The (100) surface of Fe11Si5 in Pm-3m (sites: 1) was studied in RPA, on RPBE's structures, where its S adsorption energy (RPA) equals -2.50 eV.